With r²SCAN, we obtain for an O atom (bonded to 2 In, 1 Ga and 1 Zn; 3.26 Å from the defect) at an O vacancy (charge +2; the missing O was bonded to 1 In, 1 Ga and 1 Zn; nearest metals In at 2.2 Å, Ga at 2.5 Å, Zn at 2.7 Å, Zn at 2.7 Å and In at 3.5 Å) in amorphous phase of In-Ga-Zn-O with 3:2:1 cation stoichiometry (remark: not checked against measurements; a learned potential made the glass; without the cell's charged background, about 0.2 eV higher per unit of positive charge; with the core hole its sign may differ) an initial-state O 1s core-level binding energy shift relative to the O average in the defect-free film of 0.69 eV and an initial-state O 1s core-level binding energy shift relative to the same atom in the defect-free structure of 0.07 eV.
With HSE06 on r²SCAN geometries, we obtain for an O atom (neighbours Ga at 1.80 Å (which has 4 O), In at 2.05 Å (5 O), Zn at 2.08 Å (5 O); 2.51 Å from the defect) at an O vacancy holding two H (charge 0; as two H on metals; the missing O was bonded to 1 Ga and 3 Zn; nearest metals Zn at 1.9 Å, Zn at 2.0 Å, Zn at 2.5 Å, Ga at 3.2 Å and Zn at 3.3 Å) in amorphous In-Ga-Zn oxide (In:Ga:Zn = 2:1:3) (remark: such values missed their lab check; a learned potential made the glass) an oxygen-17 quadrupolar coupling C_Q of 4.49 MHz and a quadrupolar asymmetry of 0.65.